DFT results

formula  space group  method  result
Y$_{2}$IrPt$_{3}$Al$_{4}$  P$\bar{4}$m2  r2SCAN meta-GGA  field gradient Vzz (Ir) 7.91 ×10²¹ V/m²; field gradient's asymmetry (Ir) 0.00; quadrupole coupling size (Ir) 156 MHz; highest NQR line (Ir) 78.0 MHz
Ti$_{3}$VTe$_{8}$  R$\bar{3}$m  r2SCAN+rVV10  field gradient Vzz (Ti) -3.16 ×10²¹ V/m²; field gradient's asymmetry (Ti) 0.23; quadrupole coupling size (Ti) 18.9 MHz; highest NQR line (Ti) 4.02 MHz; field gradient Vzz (V) -4.84 ×10²¹ V/m²; field gradient's asymmetry (V) 0.68
Y2IrInC  P4/mmm  r2SCAN meta-GGA  field gradient Vzz (Ir) -54.8 ×10²¹ V/m²; field gradient's asymmetry (Ir) 0.00; quadrupole coupling size (Ir) 1082 MHz; highest NQR line (Ir) 541 MHz
Hf$_{2}$Ru$_{3}$Ir$_{3}$  Pmmm  r2SCAN meta-GGA  field gradient Vzz (Hf) 2.46 ×10²¹ V/m²; field gradient's asymmetry (Hf) 0.74; quadrupole coupling size (Hf) 200 MHz; highest NQR line (Hf) 40.4 MHz
WMoRhPt  Pmmm  r2SCAN meta-GGA  field gradient Vzz (W) 2.18 ×10²¹ V/m²; field gradient's asymmetry (W) 0.42; field gradient Vzz (Mo) 0.86 ×10²¹ V/m²; field gradient's asymmetry (Mo) 0.51; quadrupole coupling size (Mo) 0.459 MHz; highest NQR line (Mo) 0.132 MHz
Rh$_{2}$IrPt  R$\bar{3}$m  r2SCAN meta-GGA  field gradient Vzz (Ir) 4.03 ×10²¹ V/m²; field gradient's asymmetry (Ir) 0.00; quadrupole coupling size (Ir) 79.5 MHz; highest NQR line (Ir) 39.7 MHz; field gradient Vzz (Pt) 2.37 ×10²¹ V/m²; field gradient's asymmetry (Pt) 0.00
La$_{2}$PtAu$_{3}$  Pmm2  r2SCAN meta-GGA  field gradient Vzz (Pt) -30.2 ×10²¹ V/m²; field gradient's asymmetry (Pt) 0.95
AcIrSbO  P4/nmm  r2SCAN meta-GGA  field gradient Vzz (Ir) 0.81 ×10²¹ V/m²; field gradient's asymmetry (Ir) 0.00; quadrupole coupling size (Ir) 15.9 MHz; highest NQR line (Ir) 7.96 MHz
La$_{4}$ZnC  C2/c  r2SCAN meta-GGA  field gradient Vzz (Zn) 2.76 ×10²¹ V/m²; field gradient's asymmetry (Zn) 0.65; quadrupole coupling size (Zn) 8.15 MHz; highest NQR line (Zn) 2.28 MHz; field gradient Vzz (C) -0.86 ×10²¹ V/m²; field gradient's asymmetry (C) 0.16
IrGeAs  P2$_{1}$/c  r2SCAN meta-GGA  field gradient Vzz (Ir) 33.7 ×10²¹ V/m²; field gradient's asymmetry (Ir) 0.66; quadrupole coupling size (Ir) 665 MHz; highest NQR line (Ir) 356 MHz
defect chalcopyrite HgGa2S4  I-4  r2SCAN meta-GGA  field gradient Vzz (Hg) 8.28 ×10²¹ V/m²; field gradient's asymmetry (Hg) 0.00; quadrupole coupling size (Hg) 77.5 MHz; highest NQR line (Hg) 38.7 MHz
Ca$_{8}$Ir$_{2}$Ga  C2/m  r2SCAN meta-GGA  field gradient Vzz (Ir) -3.20 ×10²¹ V/m²; field gradient's asymmetry (Ir) 0.75; quadrupole coupling size (Ir) 63.1 MHz; highest NQR line (Ir) 34.4 MHz
Y$_{6}$Pt$_{2}$AsSe$_{3}$  C2/m  r2SCAN meta-GGA  field gradient Vzz (As) 1.73 ×10²¹ V/m²; field gradient's asymmetry (As) 0.78
CoRh$_{6}$Pt$_{2}$  C2/m  r2SCAN meta-GGA  field gradient Vzz (Pt) 1.06 ×10²¹ V/m²; field gradient's asymmetry (Pt) 0.97
Sr$_{2}$Mg$_{3}$Au$_{2}$  C2/m  r2SCAN meta-GGA  field gradient Vzz (Au) 15.5 ×10²¹ V/m²; field gradient's asymmetry (Au) 0.49
Zr2OsPdSb2  I-42d  r2SCAN meta-GGA  field gradient Vzz (Os) 1.24 ×10²¹ V/m²; field gradient's asymmetry (Os) 0.00
Ba$_{3}$SrGa$_{2}$  Pmc2$_{1}$  r2SCAN meta-GGA  field gradient Vzz (Sr) 0.99 ×10²¹ V/m²; field gradient's asymmetry (Sr) 0.50; quadrupole coupling size (Sr) 7.30 MHz; highest NQR line (Sr) 1.19 MHz
Y$_{4}$IrSn$_{3}$  Pmm2  r2SCAN meta-GGA  field gradient Vzz (Ir) 13.3 ×10²¹ V/m²; field gradient's asymmetry (Ir) 0.36; quadrupole coupling size (Ir) 263 MHz; highest NQR line (Ir) 134 MHz
Zr2FeAu  P4/mmm  r2SCAN meta-GGA  field gradient Vzz (Au) -16.1 ×10²¹ V/m²; field gradient's asymmetry (Au) 0.00; quadrupole coupling size (Au) 213 MHz; highest NQR line (Au) 106 MHz
Pt$_{2}$RhSb  P4/mmm  r2SCAN meta-GGA  field gradient Vzz (Pt) -21.4 ×10²¹ V/m²; field gradient's asymmetry (Pt) 0.09
NiPdPtCu  P4mm  r2SCAN meta-GGA  field gradient Vzz (Pt) 6.54 ×10²¹ V/m²; field gradient's asymmetry (Pt) 0.00
Sc$_{2}$CuAu  P4/mmm  r2SCAN meta-GGA  field gradient Vzz (Au) 8.56 ×10²¹ V/m²; field gradient's asymmetry (Au) 0.00; quadrupole coupling size (Au) 113 MHz; highest NQR line (Au) 56.6 MHz
La3AuGe3  Imm2  r2SCAN meta-GGA  field gradient Vzz (Au) 30.3 ×10²¹ V/m²; field gradient's asymmetry (Au) 0.13; quadrupole coupling size (Au) 401 MHz; highest NQR line (Au) 201 MHz
Sc$_{4}$OsCd$_{3}$  P4/mmm  r2SCAN meta-GGA  field gradient Vzz (Os) 13.6 ×10²¹ V/m²; field gradient's asymmetry (Os) 0.00; quadrupole coupling size (Os) 284 MHz; highest NQR line (Os) 142 MHz